Computed values

| Compound | Symmetry | Theory | Remark | Result | lab value |
|---|---|---|---|---|---|
| W5B21 | P63/m | SCAN | - | atomic volume 8 Å^3/atom | - |
| Cs3Bi2I6Cl3 | P-3m1 | GGA-PBEsol | - | enthalpy of formation -1.1 eV/atom | - |
| rock-salt SrS | - | SCAN | without LO-TO splitting | highest phonon wavenumber at q = 0 (without LO–TO splitting) 194 cm-1 | zone-centre TO phonon = 185 cm⁻¹ |
| tetragonal NdVO4 | I4_1/amd | r²SCAN0 | - | highest phonon frequency as q → 0 including the nonanalytic term 1000 cm-1 | - |